Simulation summary

| crystal | system | functional | remark | thermochemical reaction threshold ΔE(0 K) [eV] |
|---|---|---|---|---|
| reaction In(O2CH)3(g) + e⁻ → In(O2CH)2(g) + O2CH⁻(g) | - | r2SCAN-D4//ωB97X-D3(BJ) | not checked against measurements | 0.64 |
| gas-phase dissociative electron attachment e⁻ + ZrF2(NMe2)2 → ZrF(NMe2)2 + F⁻ | - | PBE0-D3(BJ)//ωB97X-D3(BJ) | not checked against measurements | 3.32 |
| process TeOBr(g) + e⁻ → TeO(g) + Br⁺(g) + 2e⁻ | - | ωB97M-V//ωB97X-D3(BJ) | not checked against measurements | 13.67 |
| dissociative electron ionisation of an isolated IrCl3(NH2) molecule into IrCl3⁺, neutral NH2 and 2 outgoing electrons | - | B2GP-PLYP-D3(BJ)//ωB97X-D3(BJ) | not checked against measurements; spin-contaminated; a ground state's spin is unsure | 11.78 |
| dissociative electron ionisation of an isolated Ir(CO)3(NO) molecule into Ir(CO)3⁺, neutral NO and 2 outgoing electrons | - | B2GP-PLYP-D3(BJ)//ωB97X-D3(BJ) | not checked against measurements | 10.25 |
| gas-phase dissociative ionization e⁻ + Si(vinyl)F3 → SiF3⁺ + C2H3 + 2 e⁻ | - | CCSD(T)//ωB97X-D3(BJ) | not checked against measurements | 13.72 |
| the gas-phase dissociative ionization e⁻ + tBuSH → (CH3)2CSH + CH3⁺ + 2 e⁻ | parent molecule: tert-butanethiol | ωB97M-V//ωB97X-D3(BJ) | not checked against measurements | 13.24 |
| process ReO2F(g) + e⁻ → ReO2(g) + F⁺(g) + 2e⁻ | - | B2GP-PLYP-D3(BJ)//ωB97X-D3(BJ) | not checked against measurements | 23.51 |
| electron-impact ion-pair formation from gas-phase RuBr(CO)3 producing RuBr(CO)2⁻ and CO⁺ | - | CCSD(T)//ωB97X-D3(BJ) | not checked against measurements | 12.26 |
| reaction Zn(GeH3)Cl(g) + e⁻ → ZnCl⁻(g) + GeH3(g) | - | ωB97M-V//ωB97X-D3(BJ) | not checked against measurements | 0.81 |
| gas-phase dissociative ionization e⁻ + SiMe2(NHMe) → SiMe(NHMe)⁺ + CH3 + 2 e⁻ | - | r2SCAN-D4//ωB97X-D3(BJ) | not checked against measurements | 9.58 |
| the gas-phase dissociative ionization e⁻ + MoCpH(CO)3 → MoCp(CO)3⁺ + H + 2 e⁻ | - | ωB97M-V//ωB97X-D3(BJ) | not checked against measurements | 9.98 |